Computed values

- perovskite-phase CaTiO$_{3}$ with 1 zinc and 2 tantalum co-substituted for titanium in every 8 formula units, lowest-energy configuration found, zero stress, space group P1, pseudocubic axes with a ≤ b ≤ c: PBEsol on r²SCAN+rVV10 geometries (remark: not checked against measurements) average BEC of Zn along a 2.79 e, mean Zn BEC along b 2.80 e, average Born effective charge of Zn along the c axis 2.94 e, average BEC of Ta along a 6.86 e, mean Ta BEC along b 6.90 e, average Born effective charge of Ta along the c axis 7.71 e